| Formula | Space group | System | Method | Remark | Result |
|---|---|---|---|---|---|
| AlPt | P213 | suspended (100)-oriented film, 1.71 nm in thickness,, 14 atomic planes, Al/Pt-terminated top and bottom, each cut 0.92 Å above the next Al/Pt plane, 300 K, J ∥ higher-σ in-plane <100> axis | DFT (r2SCAN) | not checked against measurements | G_ball/W 5.31 G₀/nm; specific ballistic conductance Gb/A 0.241 ×10¹⁵ S/m²; ballistic conductance per area normalized to the bulk value 1.19; CRTA conductivity divided by the bulk value at identical τ 1.21 |
| AlRu | Pm-3m | suspended (100)-oriented film, 0.75 nm in thickness,, thickness 5 atomic layers, two Al-terminated surfaces, plus an ordered top-side H adlayer, areal density 5.6 at./nm², T = 300 K, I ∥ [011] | DFT (r2SCAN) | not checked against measurements | G_ball/W 5.26 G₀/nm; specific ballistic conductance Gb/A 0.547 ×10¹⁵ S/m²; ballistic conductance per area normalized to the bulk value 0.402; CRTA conductivity divided by the bulk value at identical τ 0.376; ballistic conductance normalised by that of the bare film for the same transport direction 1.15 |
| TiSi2 | Fddd | suspended (001)-oriented film, 1.07 nm in thickness,, a < b < c setting, 5 atomic layers thick, ordered F adlayer on the top surface at 5.1 atoms/nm², T = 300 K, transport along [1-10] | DFT (r2SCAN) | not checked against measurements | G_ball/W 4.40 G₀/nm; specific ballistic conductance Gb/A 0.320 ×10¹⁵ S/m²; ballistic conductance per area normalized to the bulk value 0.515; CRTA conductivity divided by the bulk value at identical τ 0.339 |
| ScAl3 | Pm-3m | suspended (100)-oriented film, 1.84 nm in thickness,, conduction along [010] at 300 K, 9 layers of atoms, each face ending in aluminum | PBEsol on rescaled r²SCAN geometries | not checked against measurements | G_ball/W 11.5 G₀/nm; specific ballistic conductance Gb/A 0.487 ×10¹⁵ S/m²; ballistic conductance per area normalized to the bulk value 0.834; CRTA conductivity divided by the bulk value at identical τ 0.865 |
| Ir | Fm-3m | suspended (111)-oriented film, 3.11 nm in thickness,, 14-layer slab at 300 K, current in the [10-1] direction | PBEsol on rescaled r²SCAN geometries | not checked against measurements | G_ball/W (ΔEF = -0.2 eV) 70.6 G₀/nm; G_ball/W (ΔEF = -0.1 eV) 70.5 G₀/nm; G_ball/W (ΔEF = +0.1 eV) 70.4 G₀/nm; G_ball/W (ΔEF = +0.2 eV) 68.8 G₀/nm |
| Nb | Im-3m | suspended (110)-oriented film, 1.88 nm in thickness,, 8-layer slab at 300 K, current in the [1-1-1] direction | PBEsol on rescaled r²SCAN geometries | not checked against measurements | G_ball/W (ΔEF = -0.2 eV) 37.2 G₀/nm; G_ball/W (ΔEF = -0.1 eV) 35.3 G₀/nm; G_ball/W (ΔEF = +0.1 eV) 33.7 G₀/nm; G_ball/W (ΔEF = +0.2 eV) 31.8 G₀/nm |
| Pt | Fm-3m | suspended (111)-oriented film, 1.36 nm in thickness,, 6-layer slab at 300 K, current in the [1-21] direction | r²SCAN on rescaled PBEsol geometries | not checked against measurements | G_ball/W (ΔEF = -0.2 eV) 32.5 G₀/nm; G_ball/W (ΔEF = -0.1 eV) 32.0 G₀/nm; G_ball/W (ΔEF = +0.1 eV) 25.9 G₀/nm; G_ball/W (ΔEF = +0.2 eV) 22.5 G₀/nm |
| CoSi2 | Fm-3m | suspended (110)-oriented film, 0.75 nm in thickness,, 4 atomic planes, ordered array of 5 H adatoms per nm² on the upper surface, at 300 K, current flow in the [001] direction | DFT (r2SCAN) | not checked against measurements | G_ball/W 4.75 G₀/nm; specific ballistic conductance Gb/A 0.490 ×10¹⁵ S/m²; ballistic conductance per area normalized to the bulk value 0.619; CRTA conductivity divided by the bulk value at identical τ 0.247; ballistic conductance normalised by that of the bare film for the same transport direction 0.743 |
| NiSi2 | Fm-3m | suspended (110)-oriented film, 3.05 nm in thickness,, 16-layer slab at 300 K, current in the [001] direction | RPBE on rescaled r²SCAN geometries | not checked against measurements | G_ball/W 20.2 G₀/nm; specific ballistic conductance Gb/A 0.506 ×10¹⁵ S/m²; ballistic conductance per area normalized to the bulk value 0.889; CRTA conductivity divided by the bulk value at identical τ 0.744 |
| WC | P-6m2 | suspended (0001)-oriented film, 2.41 nm in thickness,, conduction along [11-20] at 300 K, 17 layers of atoms, each face ending in tungsten | PBEsol on rescaled r²SCAN geometries | not checked against measurements | G_ball/W 10.9 G₀/nm; specific ballistic conductance Gb/A 0.353 ×10¹⁵ S/m²; ballistic conductance per area normalized to the bulk value 1.16; CRTA conductivity divided by the bulk value at identical τ 1.16 |
| RhAl | Pm-3m | free-standing 0.42 nm thick (110) film, 2 atomic layers, 300 K, current along [001] | RPBE on rescaled r²SCAN geometries | not checked against measurements | G_ball/W 4.56 G₀/nm; specific ballistic conductance Gb/A 0.827 ×10¹⁵ S/m²; ballistic conductance per area normalized to the bulk value 1.73; CRTA conductivity divided by the bulk value at identical τ 1.13 |
| Mo | Im-3m | suspended (110)-oriented film, 2.9 nm in thickness,, 13-layer slab at 300 K, current in the [001] direction | PBEsol + non-self-consistent spin-orbit coupling on rescaled r²SCAN geometries | not checked against measurements | G_ball/W 48.7 G₀/nm; specific ballistic conductance Gb/A 1.31 ×10¹⁵ S/m²; ballistic conductance per area normalized to the bulk value 1.01; CRTA conductivity divided by the bulk value at identical τ 0.905 |
| CoAl | Pm-3m | free-standing 0.8 nm thick (110) film, 4 atomic layers, with 8.9 Cl atoms/nm² adsorbed in an ordered layer on the top face, 300 K, current along [1-10] | RPBE on rescaled PBEsol geometries | not checked against measurements; the adsorbed atoms are so close that they probably repel and overlap | G_ball/W (ΔEF = -0.2 eV) 5.30 G₀/nm; G_ball/W (ΔEF = -0.1 eV) 4.28 G₀/nm; G_ball/W (ΔEF = +0.1 eV) 3.23 G₀/nm; G_ball/W (ΔEF = +0.2 eV) 2.93 G₀/nm |
| Os | P63/mmc | free-standing 0.47 nm thick (10-10) film, 4 atomic layers, both faces Os-terminated and cut 0.79 Å above the next layer, 300 K, current along [0001] | PBEsol + non-self-consistent spin-orbit coupling on rescaled r²SCAN geometries | not checked against measurements | G_ball/W (ΔEF = -0.2 eV) 7.32 G₀/nm; G_ball/W (ΔEF = -0.1 eV) 6.34 G₀/nm; G_ball/W (ΔEF = +0.1 eV) 8.35 G₀/nm; G_ball/W (ΔEF = +0.2 eV) 8.13 G₀/nm |
| MoP | P-6m2 | suspended (10-10)-oriented film, 0.84 nm in thickness,, asymmetric slab of 6 atomic layers, ordered N adlayer of 9.7 atoms/nm² on the P-terminated top surface, T = 300 K, transport along [1-210] | RPBE on rescaled r²SCAN geometries | not checked against measurements | G_ball/W 5.28 G₀/nm; specific ballistic conductance Gb/A 0.484 ×10¹⁵ S/m²; ballistic conductance per area normalized to the bulk value 0.800; CRTA conductivity divided by the bulk value at identical τ 0.646; ballistic conductance normalised by that of the bare film for the same transport direction 0.687 |
| IrAl | Pm-3m | free-standing 1.05 nm thick (100) film, 7 atomic layers, both faces Al-terminated, 300 K, current along [010] | PBEsol + non-self-consistent spin-orbit coupling on rescaled r²SCAN geometries | not checked against measurements; run without spin, though it may be magnetic | G_ball/W 8.27 G₀/nm; specific ballistic conductance Gb/A 0.612 ×10¹⁵ S/m²; ballistic conductance per area normalized to the bulk value 1.88; CRTA conductivity divided by the bulk value at identical τ 1.11 |
| AlNi | Pm-3m | suspended (110)-oriented film, 0.61 nm in thickness,, 3 atomic planes, ordered array of 8.6 Cl adatoms per nm² on the upper surface, at 300 K, current flow in the [1-10] direction | DFT (r2SCAN) | not checked against measurements; the adsorbed atoms are so close that they probably repel and overlap | G_ball/W (ΔEF = -0.2 eV) 3.85 G₀/nm; G_ball/W (ΔEF = -0.1 eV) 3.92 G₀/nm; G_ball/W (ΔEF = +0.1 eV) 5.39 G₀/nm; G_ball/W (ΔEF = +0.2 eV) 5.87 G₀/nm |
| Ta | Im-3m | free-standing 1.15 nm thick (111) film, 12 atomic layers, 300 K, current along [1-21] | PBEsol + non-self-consistent spin-orbit coupling on rescaled r²SCAN geometries | not checked against measurements; functionals differ widely on its moments | G_ball/W 7.95 G₀/nm; specific ballistic conductance Gb/A 0.542 ×10¹⁵ S/m²; ballistic conductance per area normalized to the bulk value 0.297; CRTA conductivity divided by the bulk value at identical τ 0.0946 |
| W | Im-3m | suspended (100)-oriented film, 1.75 nm in thickness,, 11-layer slab at 300 K, current in the [011] direction | PBEsol + non-self-consistent spin-orbit coupling on rescaled r²SCAN geometries | not checked against measurements | G_ball/W 11.7 G₀/nm; specific ballistic conductance Gb/A 0.522 ×10¹⁵ S/m²; ballistic conductance per area normalized to the bulk value 0.634; CRTA conductivity divided by the bulk value at identical τ 0.313 |
| Cu | Fm-3m | suspended (110)-oriented film, 1.39 nm in thickness,, 11-layer slab at 300 K, current in the [001] direction | PBEsol on rescaled r²SCAN geometries | not checked against measurements | G_ball/W (ΔEF = -0.2 eV) 17.5 G₀/nm; G_ball/W (ΔEF = -0.1 eV) 17.5 G₀/nm; G_ball/W (ΔEF = +0.1 eV) 17.6 G₀/nm; G_ball/W (ΔEF = +0.2 eV) 18.0 G₀/nm |
| NiSi | Pnma | suspended (001)-oriented film, 0.84 nm in thickness,, 12 atomic layers thick, terminated on each side by Si 0.59 Å above the next Ni plane before relaxation, current in the [100] direction at 300 K | PBEsol on rescaled r²SCAN geometries | not checked against measurements; a slightly lower magnetic state may exist | G_ball/W 5.44 G₀/nm; specific ballistic conductance Gb/A 0.505 ×10¹⁵ S/m²; ballistic conductance per area normalized to the bulk value 0.773; CRTA conductivity divided by the bulk value at identical τ 0.424 |
| ZrN | Fm-3m | suspended (111)-oriented film, 1.72 nm in thickness,, conduction along [1-21] at 300 K, 13 layers of atoms, each face ending in zirconium | PBEsol on rescaled r²SCAN geometries | not checked against measurements; functionals differ widely on its moments; another spin state competes | G_ball/W (ΔEF = -0.2 eV) 15.7 G₀/nm; G_ball/W (ΔEF = -0.1 eV) 16.6 G₀/nm; G_ball/W (ΔEF = +0.1 eV) 17.6 G₀/nm; G_ball/W (ΔEF = +0.2 eV) 16.3 G₀/nm |
| Rh | Fm-3m | suspended (110)-oriented film, 1.21 nm in thickness,, 9 atomic planes, ordered array of 9.8 Cl adatoms per nm² on the upper surface, at 300 K, current flow in the [001] direction | DFT (r2SCAN) | not checked against measurements; magnetic here, unlike the bulk, perhaps spuriously; functionals differ widely on its moments; the adsorbed atoms are so close that they probably repel and overlap | G_ball/W 18.2 G₀/nm; specific ballistic conductance Gb/A 1.17 ×10¹⁵ S/m²; ballistic conductance per area normalized to the bulk value 0.491; CRTA conductivity divided by the bulk value at identical τ 0.270; majority-spin fraction of the ballistic conductance 55 %; ballistic conductance normalised by that of the bare film for the same transport direction 0.802 |
| Pd2Si | P-62m | suspended (0001)-oriented film, 0.19 nm in thickness,, 1 atomic layer, both faces Pd/Si-terminated and cut 1.75 Å above the next Pd/Si layer, 300 K, current along [1-100] | PBEsol on rescaled r²SCAN geometries | not checked against measurements | G_ball/W 2.90 G₀/nm; specific ballistic conductance Gb/A 1.16 ×10¹⁵ S/m²; ballistic conductance per area normalized to the bulk value 3.36; CRTA conductivity divided by the bulk value at identical τ 3.85 |
| Ru | P63/mmc | suspended (0001)-oriented film, 1.71 nm in thickness,, 8-layer slab at 300 K, current in the [11-20] direction | PBEsol + non-self-consistent spin-orbit coupling on rescaled r²SCAN geometries | not checked against measurements | G_ball/W (ΔEF = -0.2 eV) 34.5 G₀/nm; G_ball/W (ΔEF = -0.1 eV) 33.6 G₀/nm; G_ball/W (ΔEF = +0.1 eV) 33.9 G₀/nm; G_ball/W (ΔEF = +0.2 eV) 34.9 G₀/nm |
| MoSi2 | I4/mmm | free-standing 1.17 nm thick (001) film, 9 atomic layers, both faces Si-terminated and cut 1.29 Å above the next Mo layer, with 9.7 F atoms/nm² adsorbed in an ordered layer on the top face, 300 K, current along [110] | DFT (r2SCAN) | not checked against measurements | G_ball/W 5.18 G₀/nm; specific ballistic conductance Gb/A 0.342 ×10¹⁵ S/m²; ballistic conductance per area normalized to the bulk value 3.04; CRTA conductivity divided by the bulk value at identical τ 2.45; ballistic conductance normalised by that of the bare film for the same transport direction 1.50 |